{"compound": "Cs3AuS", "space_group": "P63/mmc, no. 194", "method": "rSCAN", "mh* (harmonic average over directions) [mₑ]": 3.581}
{"compound": "rock-salt KF", "system": "at a pressure of 4 GPa", "method": "PBE", "remark": "doubtful", "mh* (harmonic average over directions) [mₑ]": 2.617}
{"compound": "ZrPtS2Se2", "space_group": "P2/m, no. 10", "method": "rev-vdW-DF2", "mh* (harmonic average over directions) [mₑ]": 0.514}
{"compound": "MoSeS", "space_group": "C2/m, no. 12", "system": "+2% biaxial strain in (100), no Poisson relaxation", "method": "GFN1-xTB (tight binding)", "remark": "doubtful: it relaxed to a cell whose proportions differ from the given one's by over 8%", "mh* (harmonic average over directions) [mₑ]": 1.298, "energy relative to the unstrained structure [meV/atom]": 7.950, "average in-plane normal stress (+ tensile, − compressive) [GPa]": 3.215}